Simulation summary

D022 Pt3V (I4/mmm), Zr dopant on a Pt site (site 2 of 2), 1-in-27 replacement
functional: HSE06
density of electronic states g(E) within roughly 0.4 eV on either side of the Fermi level: 0.520 states/eV per atom
DOS spin polarization near EF: 29.57 %
total spin magnetic moment of the cell: 13.79 μB
highest spin moment of any atom: 1.901 μB

tetragonal CuAg2SbTe4 (I-42m), Zn dopant on a Cu site, 1-in-5 replacement
functional: HSE06
density of electronic states g(E) within roughly 0.4 eV on either side of the Fermi level: 0.227 states/eV per atom

MnFe6Ge (P-6m2), neutral O interstitial, 24-atom cell
functional: r2SCAN+rVV10
density of electronic states g(E) within roughly 0.4 eV on either side of the Fermi level: 0.646 states/eV per atom
DOS spin polarization near EF: -44.56 %
total spin magnetic moment of the cell: 59.09 μB
highest spin moment of any atom: 3.569 μB

orthorhombic NiPS (Pca21), neutral antisite S on the P sublattice, calculated in a cell of 24 atoms
functional: r2SCAN
density of electronic states g(E) within roughly 0.4 eV on either side of the Fermi level: 0.580 states/eV per atom

hexagonal NbHfN2 (P-6m2), Ta dopant on a Nb site (site 1 of 2), 1-in-12 replacement
functional: HSE06
density of electronic states g(E) within roughly 0.4 eV on either side of the Fermi level: 0.231 states/eV per atom

tetragonal V3Ti3C5N (P4/mmm)
functional: r2SCAN+D3(BJ)-ATM
density of electronic states g(E) within roughly 0.4 eV on either side of the Fermi level: 0.448 states/eV per atom
DOS spin polarization near EF: 13.72 %
highest spin moment of any atom: 0.663 μB

tetragonal CuYSi (P4/nmm), neutral Y monovacancy, calculated in a cell of 24 atoms
functional: r2SCAN+SOC
density of electronic states g(E) within roughly 0.4 eV on either side of the Fermi level: 0.378 states/eV per atom

orthorhombic Al4PtRu3 (Pmmm), Cd dopant on an Al site (next to 6 Al and 8 Ru), 1-in-16 replacement
functional: OFR2
density of electronic states g(E) within roughly 0.4 eV on either side of the Fermi level: 0.576 states/eV per atom